[RPBE//rev-vdW-DF2] CH3CH(a) → CH2CH(a) + H(a) on CoSi(100)-Co/Si (remark: not checked against measurements): energy of reaction with all species adsorbed separately = -0.06 eV